DFT results

Crystal & Case & Theory & Remark & Result \\
\hline
interfacial In dangling bond backed by two P and one O, with Cl added, in Al$_{2}$O$_{3}$ on In-terminated InP(001) & 0.4 Å beneath interface 1 in InP, upper cation-terminated (001) InP–Al$_{2}$O$_{3}$ interface & DFT (r2SCAN) & one site in one model; includes a wider rearrangement of the stack; the site was built around H, so may be tight; a lower structure may be missing; the passivant also bonds to other atoms; not checked against measurements & passivation energy ΔE$_{pass}$ w.r.t. molecular Cl$_{2}$ at E$_{F}$ − E$_{VBM}$ = E$_{g}$/2 in InP (< 0 if exothermic) -2.34 eV; HCl-based passivation reaction energy with 1/2 H$_{2}$ by-product (negative if exothermic), Fermi energy at mid-gap of InP -1.37 eV \\
(V_N + Cl) near the interface of polar-oriented Al$_{0.25}$Ga$_{0.75}$N with overlying Si$_{3}$N$_{4}$ & 1.2 Å into amorphous Si$_{3}$N$_{4}$ from interface 1 (metal-polar Al$_{0.25}$Ga$_{0.75}$N(0001)/Si$_{3}$N$_{4}$) & hybrid DFT (HSE06) & one site in one model; not checked against measurements & passivation energy ΔE$_{pass}$ w.r.t. molecular Cl$_{2}$ at E$_{F}$ − E$_{VBM}$ = E$_{g}$/2 in Al$_{0.25}$Ga$_{0.75}$N (< 0 if exothermic) -1.53 eV; HCl-based passivation reaction energy with 1/2 H$_{2}$ by-product (negative if exothermic), Fermi energy at mid-gap of Al$_{0.25}$Ga$_{0.75}$N -0.55 eV \\
Ga dangling bond (backed by two As and one O) with added Cl near the interface of Al2O3 on Ga-terminated GaAs(001) & 0.7 Å beneath interface 1 in GaAs, upper cation-terminated (001) GaAs–Al$_{2}$O$_{3}$ interface & hybrid DFT (HSE06) & one site in one model; the site was built around H, so may be tight; a lower structure may be missing; the passivant also bonds to other atoms; not checked against measurements & passivation energy ΔE$_{pass}$ w.r.t. molecular Cl$_{2}$ at E$_{F}$ − E$_{VBM}$ = E$_{g}$/2 in GaAs (< 0 if exothermic) -1.67 eV; HCl-based passivation reaction energy with 1/2 H$_{2}$ by-product (negative if exothermic), Fermi energy at mid-gap of GaAs -0.69 eV \\